Calculated properties

r2SCAN meta-GGA gives orthorhombic CoZrGe3 [Pbcm] an average atomic basin volume of zirconium from Bader analysis of 14.2 Å³, an average atomic basin volume of cobalt from Bader analysis of 11.8 Å³ and an average atomic basin volume of germanium from Bader analysis of 18.4 Å³.